Computed values

r²SCAN (VASP) run on Al in Fm-3m, cubic, P solute atom at an Al lattice site, coherent TB on (111), finished: relaxation volume Ω_rel in the bulk-like region distant from the fault = -2.0 Å³
rev-vdW-DF2 on r²SCAN+rVV10 geometries run on densified amorphous SiO2, one N2 molecule, at one cell's bottleneck, in a ring of 9 Si and 9 O atoms, centred 2.12 Å from the nearest atom of the undisturbed glass, closest contact N to O 2.42 Å (remark: not checked against measurements; the glass is a bond-switching model) finished: energy barrier for permeation from the gas phase to the highest saddle point on the most favourable path through the glass = 2.09 eV, overall diffusion barrier along the optimal minimum-energy path (MEP) through the glass, referenced to the lowest-energy site = 1.97 eV
transition-state theory with Eckart tunneling on ωB97M-V//ωB97X-D3(BJ) run on formation of Ta(N(CH3)2)Cl4 and SiH3Cl from TaCl5 and SiH3N(CH3)2 by gas-phase ligand exchange (remark: not checked against measurements) finished: log10 k at 100 °C (high-pressure limit, k in cm³ molecule⁻¹ s⁻¹) = -17.9, log10 k at 200 °C (high-pressure limit, k in cm³ molecule⁻¹ s⁻¹) = -17.5, log10 k at 300 °C (high-pressure limit, k in cm³ molecule⁻¹ s⁻¹) = -17.2, log10 k at 400 °C (high-pressure limit, k in cm³ molecule⁻¹ s⁻¹) = -17.0
HSE06 on r²SCAN geometries run on amorphous In-Zn oxide (In:Zn = 1:3), O atom (bonded to 1 In and 3 Zn; 3.39 Å from the defect) at an O vacancy holding two H (charge +2; as one H on metal and a hydroxyl; the missing O was bonded to 3 In and 1 Zn; nearest metals Zn at 2.1 Å, In at 2.1 Å, In at 2.2 Å, In at 2.7 Å and Zn at 2.8 Å) (remark: such values missed their lab check; a learned potential made the glass) finished: ¹⁷O QCC (C_Q) = 2.23 MHz
DFT (r2SCAN) run on zinc indium gallium oxide (ZnInGaO4) in R3m, rhombohedral, W replacing In, ordered cell, defect charge +3 finished: minimum principal value of the onsite force-constant tensor Φ_ii of the tungsten atom = 24.0 eV/Å², on-site force constant of W along the intermediate principal axis = 35.4 eV/Å², maximum principal value of the onsite force-constant tensor Φ_ii of the tungsten atom = 35.4 eV/Å²
harmonic transition-state theory on optB88-vdW//rev-vdW-DF2 run on elementary step CH2CHCCH* + * → CH2CHCC* + H* on Al3Ta(110) with Al termination (remark: the same calculation in rev-vdW-DF2 missed its lab check on barriers) finished: log10 of the forward rate constant in s⁻¹ at 200 °C = 1.6, log10 of the forward rate constant in s⁻¹ at 300 °C = 3.7, log10 of the forward rate constant in s⁻¹ at 400 °C = 5.2, log₁₀(k_−1/s⁻¹), reverse step, per site with θ = 1 for each reacting adsorbate, T = 300 °C = 5.1, log10 of the fraction of gas-phase collisions with the surface that lead to reaction at 300 °C = 0.0
r²SCAN+rVV10 run on dicobalt hexacarbonyl tert-butylacetylene adsorbed on Si(111), with one H on each top Si atom, non-dissociative adsorption, θ = 0.87 nm⁻² finished: E_def,surf = 0.01 eV, adsorbate preparation energy = 0.00 eV, interaction energy of the strained adsorbate and surface in the distortion/interaction analysis = -0.62 eV, E_ads,nl (nonlocal dispersion part of the adsorption energy) = -0.56 eV
HSE06 (relaxed in HSE06) run on substitutional F on the O site in amorphous Ga-Zn-O (Ga:Zn = 1:5), O site originally coordinated by Ga (1.82 Å) and three Zn (1.94, 2.07, 2.11 Å), E_F at the CBM, referenced to ½F2 and ½O2 (remark: a learned potential made the glass; not checked against measurements; one site in one model) finished: energy of formation for charge state +1 = -0.55 eV
PBE0-D3(BJ)//ωB97X-D3(BJ) run on gaseous GaHMeCl, name: chlorohydrido(methyl)gallium finished: ionization energy without geometry relaxation = 10.23 eV
r²SCAN-D4//ωB97X-D3(BJ) run on gaseous SnF(dmamp), name: (1-dimethylamino-2-methyl-2-propoxo)fluorotin (remark: not checked against measurements) finished: ionization energy without geometry relaxation = 8.34 eV, adiabatic ionization energy (AIE) = 8.04 eV, electron affinity (adiabatic, anion rearranged) = 0.26 eV, VDE (rearranged anion) = 1.21 eV
DFT (r2SCAN) run on C in Fd-3m, interstitial C next to interstitial H, charge -1, Cs symmetry finished: carbon–hydrogen bond distance in the defect center = 1.012 Å, total spin magnetic moment = 0 Bohr magnetons
rev-vdW-DF2 run on a 5-layer stack of MoS2 in AbA BcB CbC AcA CaC stacking, sites lettered from the bottom, anions in capitals (remark: not checked against measurements) finished: interlayer gap d between layers 1 and 2 from the bottom, measured between facing atomic planes = 3.018 Å, interlayer gap d between layers 2 and 3 from the bottom, measured between facing atomic planes = 3.040 Å, interlayer gap d between layers 3 and 4 from the bottom, measured between facing atomic planes = 3.017 Å, interlayer gap d between layers 4 and 5 from the bottom, measured between facing atomic planes = 3.042 Å
PBEsol on HSE06 geometries run on corundum (Al2O3), Si replacing Al next to a H interstitial defect, charge +1, spin 1/2, about C1 symmetry, nucleus: O with 4 Al at 1.85 to 2.00 Å and 1 H at 2.03 Å, 2.03 Å from the atom with the most spin (remark: this charge is never the stable one) finished: ¹⁷O A_iso = -38.4 MHz, ¹⁷O anisotropic hfi parameter (A∥ − a)/2 = -10.0 MHz, nuclear quadrupole coupling constant of ¹⁷O = 2.06 MHz, atomic spin population (Voronoi partitioning) = 0.058 electrons
r²SCAN+rVV10 run on rock salt AlN with Mg on 16.7% of the cation sites and Ti on 16.7% of the cation sites, stress-free, one quasi-random Al32Mg8Ti8N48 cell finished: ECN of Al = 5.9, average bond length l_av of Al = 2.039 Å, ECN of Ti = 5.8, average bond length l_av of Ti = 2.052 Å, ECN of Mg = 5.9, average bond length l_av of Mg = 2.118 Å
PBEsol (partly with r²SCAN force constants) + T-matrix and Boltzmann transport run on wurtzite ZnO in P6_3mc, hexagonal, Bi replacing Zn, q = +1, defect density 1×10²⁰ cm⁻³, RTA at 300 K, without phonon-carrier scattering (remark: the same calculation in r2SCAN missed its lab check on dopants that give free carriers; the defect's scattering is probably a little low) finished: frequency at which the cumulative κ_L reaches 50% of its total = 2.8 THz, phonon mean-free-path threshold below which 50% of heat conduction occurs = 33 nm
CCSD(T)//ωB97X-D3(BJ) run on gaseous SnMe2I2, name: diiododimethyltin (remark: not checked against measurements; probably a little low, as the bonds to iodine come out too short) finished: anion vertical electron detachment energy (VEDE) = 2.59 eV
HSE06 on r²SCAN+rVV10 geometries run on GaN with 50% cation-site Sc doping in the layered-hexagonal (h-BN-type) phase, layers held planar, zero external stress, random alloy modelled by one Ga24Sc24N48 SQS (remark: not checked against measurements) finished: ΔE_v relative to wurtzite (anion alignment) = 0.88 eV, ΔE_c relative to wurtzite (anion-aligned) = -0.43 eV
DFT-PBEsol run on W-doped anatase TiO2 (2 W on Ti sites and 1 Ti vacancy per 8 formula units), most stable configuration found, fully relaxed cell (remark: the same calculation in r2SCAN+rVV10 missed its lab check; these methods wrongly put other TiO2 phases below rutile) finished: ΔE_tot w.r.t. the rutile-type phase = 4.1 meV per formula unit
HSE06 (relaxed in HSE06) run on fluorine substituting for oxygen in amorphous In2O3, O site originally coordinated by three In at 2.07, 2.08 and 2.14 Å, Fermi level at the CBM, relative to ½F2 and ½O2 (remark: a learned potential made the glass; not checked against measurements; one site in one model) finished: energy of formation for charge state +1 = -1.91 eV
RPBE//r²SCAN+rVV10 run on otherwise clean Si(001)-2×1, with one C atom as the first atom's partner in its dimer, reaction Cl* + H* → HCl(g) (recombinative desorption) at neighbouring atoms of two dimers in one row (Si-Cl and Si-H), 2.36 nm² cell (remark: r2SCAN+rVV10 missed its lab check on barriers; no saddle was found) finished: reaction barrier referenced to the starting point of the path = 1.94 eV, energetic span of the reaction path, desorption included (largest rise from any state to a later one) = 1.98 eV
PBE0-D3(BJ)//ωB97X-D3(BJ) run on gas-phase bond fission of CFBr yielding CBr + F (remark: not checked against measurements) finished: dissociation energy at 0 K = 4.94 eV
PBE0-D3(BJ)//ωB97X-D3(BJ) run on gas-phase DEA reaction GaCl2(NC4H8) + e⁻ → GaCl(NC4H8) + Cl⁻, ligand: pyrrolidino (remark: not checked against measurements) finished: thermochemical threshold at 0 K = 0.78 eV
HSE06 on r²SCAN+rVV10 geometries run on a free-standing (010) film of 8 cation layers cut from polar orthorhombic (Pca21) HfO2, polar axis c, with 2 H2O taken up on each face per 26 Å² cell (remark: not checked against measurements) finished: ΔE vs. bulk m-phase (P21/c) and free H2O at 0 K = 57.6 meV per cation, ΔE_bulk of the parent phase relative to the m-phase (P21/c) = 72.4 meV per cation
ωB97X-D3(BJ) run on gaseous TeS2⁻, doublet, anion of: tellurium disulfide finished: harmonic wavenumber of normal mode 1 of 3 in order of increasing frequency = 154 cm^-1, harmonic wavenumber of normal mode 2 of 3 in order of increasing frequency = 448 cm^-1, harmonic wavenumber of normal mode 3 of 3 in order of increasing frequency = 451 cm^-1
HSE06 on r²SCAN geometries run on amorphous gallium-zinc oxide (5:1 Ga:Zn), Ga atom (bonded to 5 O; 3.40 Å from the defect) at an O vacancy holding one H (charge +1; as H on metal; the missing O was bonded to 2 Ga and 1 Zn; nearest metals Ga at 1.9 Å, Ga at 2.0 Å, Ga at 3.2 Å, Ga at 3.3 Å and Zn at 3.5 Å) (remark: such values missed their lab check; a learned potential made the glass) finished: C_Q(⁷¹Ga) = 13.0 MHz
harmonic transition-state theory on rev-vdW-DF2 run on splitting of adsorbed SiCl2N(CH3)2 into adsorbed SiClN(CH3)2 and one chlorine adatom on the silicon-terminated (10-11) plane of hexagonal MoSi2 (remark: this method missed its lab check on barriers) finished: log10 of the forward rate constant in s⁻¹ at 200 °C = 9.4, log10 of the forward rate constant in s⁻¹ at 300 °C = 10.1, log10 of the forward rate constant in s⁻¹ at 400 °C = 10.5, log₁₀(k_−1/s⁻¹), reverse step, per site with θ = 1 for each reacting adsorbate, T = 300 °C = 4.6
harmonic transition-state theory on optB88-vdW//rev-vdW-DF2 run on the reaction CH3CC* → CH3C* + C* on Ru(10-11) (remark: the same calculation in rev-vdW-DF2 missed its lab check on barriers) finished: log10 of the forward rate constant in s⁻¹ at 200 °C = 6.4, log10 of the forward rate constant in s⁻¹ at 300 °C = 7.6, log10 of the forward rate constant in s⁻¹ at 400 °C = 8.5, log₁₀(k_−1/s⁻¹), reverse step, per site with θ = 1 for each reacting adsorbate, T = 300 °C = 0.4
DFT-PBEsol run on B2 RuAl in Pm-3m, cubic, Si replacing Al (remark: not checked against measurements) finished: diagonal component of the isotropic elastic dipole tensor, P_11 = P_22 = P_33 (positive for lattice expansion) = -3.1 eV
r²SCAN on r²SCAN+rVV10 geometries run on scandium substituted for titanium at the head-to-tail 90° (101) domain boundary in tetragonal PbTiO3, q = -1, defect at (x, y, z) = (0.5, 0.5, 0.5) in the nonpolar parent cell, 1 defect/89 Å² of DW (remark: not checked against measurements; a lower bound) finished: ΔE‡ for motion of the undefected domain wall, same area of wall = 0.047 eV
transition-state theory on rev-vdW-DF2//r²SCAN+rVV10 run on bare TiN(100) surface, reaction RuO4 → RuO4* (between the inhibitors) at a full inhibitor layer of benzotriazole (bound by benzotriazole → C6H4N3* + ½ H2; 5.0 per nm²), at a gas pressure of 10 Pa, in a 1.78 nm² simulation cell (remark: not checked against measurements; from a constrained structure, not a true saddle; the adsorbed precursor is ionized, so this holds only at about one per cell; the top may be a constrained point on the way into the layer; with estimated vibrations) finished: log10 of the net rate per site in s⁻¹ at 150 °C, ignoring competing reactions = -30.3, log10 of the net rate per site in s⁻¹ at 250 °C, ignoring competing reactions = -24.4, log10 of the net rate per site in s⁻¹ at 350 °C, ignoring competing reactions = -20.3
ωB97M-V//r²SCAN+rVV10 run on fluorinated m-ZrO2(-111), F areal density 18.0 × 10¹⁴ cm⁻², reaction Zr* + F* + SiCl4(g) → ZrCl* + SiFCl3(g) at a top Zr atom (originally bonded to already come out onto the surface, 6.4 Å from its site, and has 6 F), restructured surface, 1.33 nm² supercell (remark: not checked against measurements; the surface has many rebuilt forms, and lower ones may exist; the surface is metastable, as it has a lower form) finished: reaction energy of the ligand's uptake = -0.29 eV
PBE0-D3(BJ) on r²SCAN+rVV10 geometries run on amorphous TiO2, reaction Ti-O + H2O → Ti-OH + H-O of one molecule with one Ti-O bond, at one 1.92 Å bond picked as typical, with the attacked Ti bonded to 6 O, and the leaving O to 3 Ti at angles of 97° and 155° to the bond (remark: a learned potential made the glass) finished: calculated electronic gap of the cell at k = 0 before the gas molecule enters = 4.96 eV, calculated Γ-point band gap of the supercell in the pre-reaction complex = 4.87 eV